Crystal  Symmetry  System  Method  Remark  Result
polycrystalline C11b WSi2 interconnect line with a 1 nm nonconducting liner  -  trench twice as deep as wide, 295 K, diffuse walls, grain length a third of the conductor's width  PBEsol + a Boltzmann-Landauer line model  not checked against measurements; some of the line model's inputs missed their lab checks; the grain boundaries' resistance may depend on the cell; the grain boundaries' resistance may not be converged; another form of a grain boundary would change it  resistance per length (12 nm wide trench) 24100 Ω/μm
Si  Fd-3m  interstitial O at the Lomer edge dislocation, Burgers vector 1/2⟨110⟩, line along ⟨110⟩, glide plane (001), core structure: 5/7 ring, one defect per 15.4 Å of line  dielectric-dependent r²SCAN hybrid on r²SCAN geometries  the same calculation in r2SCAN missed its lab check; the crystal between the cell's cores is strongly sheared  binding energy to the dislocation (positive if they attract, charge 0) 1.53 eV